Calculated properties

Calculations on the reaction O-MoCl4* + Si2H6 → O-MoHCl3* + SiH2(SiH3)Cl (ligand swap with a co-reactant; following O-H* + MoCl5 → O-MoCl4* + HCl; the grafted Mo is bonded to one O of the surface) on α-cristobalite SiO2(101) with 4.9 single silanols per nm² (1.63 nm² cell) with rev-vdW-DF2//r2SCAN+rVV10 (remark: not checked against measurements) yield an adsorption energy before reaction (negative if bound) of -0.30 eV, a reaction energy (from the separated reactants to the separated products) of 0.20 eV, a reaction energy (from the separated reactants to the adsorbed products, before desorption) of -0.37 eV and a desorption energy of the gaseous product of 0.57 eV.
Calculations on the reaction BH3(g) → BH2* + H* (dissociative adsorption) at the two atoms of one dimer (bare Ge and bare Ge) on adsorbate-free Si(001)-(2×1) surface whose three outermost layers are germanium (surface supercell of 2.36 nm²) with HSE06-D3(BJ)//r2SCAN+rVV10 (remark: not checked against measurements) yield an adsorption energy before reaction (negative if bound) of -1.41 eV and a reaction energy (from the separated reactants to the product) of -1.42 eV.